| Formula | Case | Functional | Remark | Charge state stable for all Fermi levels in the Si band gap [e] |
|---|---|---|---|---|
| an O dangling bond (backed by one Si) with added H near the interface of SiO2 on Si(001) under 1.5% biaxial compression | 5.4 Å into the amorphous SiO2 from interface 1 | HSE | one site in one model; shallow levels aren't counted; a lower structure may be missing | 0.00 |